Simulation summary

With PET-MAD-S 1.6 (machine-learned potential), we obtain for ordered Pb2BiI0.5Br0.5 (P2/m, #10) an excess enthalpy over a mechanical mixture of R-3m Pb2BiI and R-3m Pb2BiBr of 4.925 meV atom⁻¹.